First-principles data

clean iridium (111) versus OH-terminated amorphous SiO2 (4.1 OH/nm²), initial uptake of tricarbonyl(trimethylenemethane)ruthenium with no inhibitor, precursor at 10 Pa | transition-state theory on r2SCAN+rVV10 (no better than guessing on published processes) (remark: this method missed its lab check on sticking probabilities; first steps on ideal surfaces, not a film's selectivity; one patch of a glass that a learned potential made; the reference surface relaxed to a lower form; the slab has a lower form; this approach missed its lab check on selectivity; uptake on Ir(111) may be too high) | log10 of the uptake rate on Ir(111) over that on SiO2 (150 °C) 7.6